Calculated properties

Calculations on CrGeS3 (P2_1/m, no. 11) (absolute temperature 300 K) with r²SCAN+rVV10 yield a median free path (heat carriers) of 41 nm, a median speed (heat carriers) of 3.0 km/s and a median lifetime (heat carriers) of 12 ps.
Calculations on AsTeTi (Immm, no. 71) with r²SCAN yield a plasma energy of 1.6 eV, a root mean square Fermi speed of 0.43 ×10⁶ m/s, a states of both spins at Fermi level of 0.10 per eV per atom, an electron phonon coupling lambda of 0.11, a transport electron phonon coupling of 0.11 and a phonon energy below which half of the transport coupling lies of 25 meV.
With r²SCAN with spin–orbit coupling, we obtain for holes in Cl4K2Pd (P4/mmm, no. 123) a Seebeck coefficient at 600 K (doping 1e+18 per cm³) of 778 μV/K, a Seebeck coefficient at 600 K (doping 1e+19 per cm³) of 579 μV/K, a Seebeck coefficient at 600 K (doping 1e+20 per cm³) of 381 μV/K and a Seebeck coefficient at 600 K (doping 1e+21 per cm³) of 183 μV/K.
With r²SCAN+U and HSE06, we obtain for Co3CuMg2O8 (R3m, no. 160) an electronic permittivity of 10.2, an ionic permittivity of 4.29, a refractive index of 3.20, a birefringence of 1.273, a reflectance below the gap of 0.274 and an electronic polarisability of 24.2 Å³ per formula unit.
Calculations on Cu2S4ZnZr (I-42m, no. 121) with r²SCAN yield an elastic constant (C11) of 98.4 GPa, an elastic constant (C12) of 78.6 GPa, an elastic constant (C13) of 68.4 GPa, an elastic constant (C33) of 93.6 GPa, an elastic constant (C44) of 21.3 GPa and an elastic constant (C66) of 30.5 GPa.
Calculations on InRbTe2 (I4/mcm, no. 140) with r²SCAN+rVV10 yield a rms displacement along one axis at 298 K (Rb) of 0.154 Å, a rms displacement along one axis at 298 K (In) of 0.135 Å and a rms displacement along one axis at 298 K (Te) of 0.132 Å.
With HSE06 with spin–orbit coupling, we obtain for electron carriers in AlF6K3 (Fm-3m, no. 225) a Seebeck coefficient at 900 K (doping 1e+18 per cm³) of -560 μV/K, a Seebeck coefficient at 900 K (doping 1e+19 per cm³) of -362 μV/K and a Seebeck coefficient at 900 K (doping 1e+20 per cm³) of -176 μV/K.
With r²SCAN+U, we obtain for Li2MnO4Si (Pc, no. 7) a vibrational free energy (50 K) of 82 meV/atom, a vibrational free energy (100 K) of 81 meV/atom, a vibrational free energy (200 K) of 75 meV/atom, a vibrational free energy (298 K) of 62 meV/atom, a vibrational free energy (600 K) of -9 meV/atom and a vibrational free energy (1000 K) of -156 meV/atom.
Calculations on vacancy-ordered double perovskite Cl6Cs2W with r²SCAN+U+rVV10 yield a rms displacement along one axis at 298 K (Cs) of 0.159 Å, a rms displacement along one axis at 298 K (W) of 0.132 Å and a rms displacement along one axis at 298 K (Cl) of 0.158 Å.
With r²SCAN with spin–orbit coupling, we obtain for electron carriers in kermesite (OS2Sb2) a Seebeck coefficient at 600 K (doping 1e+18 per cm³) of -602 μV/K, a Seebeck coefficient at 600 K (doping 1e+19 per cm³) of -404 μV/K, a Seebeck coefficient at 600 K (doping 1e+20 per cm³) of -209 μV/K and a Seebeck coefficient at 600 K (doping 1e+21 per cm³) of -27 μV/K.
Calculations on Cs2S10Sb2Sn3 (P2_1/c, no. 14) with r²SCAN+rVV10 yield a rms displacement at 298 K (Sb, a) of 0.124 Å, a rms displacement at 298 K (Sb, b) of 0.146 Å, a rms displacement at 298 K (Sb, c) of 0.127 Å, a rms displacement at 298 K (S, a) of 0.149 Å, a rms displacement at 298 K (S, b) of 0.138 Å and a rms displacement at 298 K (S, c) of 0.130 Å.
Calculations on LiCdBO3 (P-1) (at 600 K) with r²SCAN yield a cubic forces at classical thermal displacements percent of harmonic of 22, a four phonon percent of heat carrying phonons scattering of 21 and a tunnelling percent of conductivity of 15.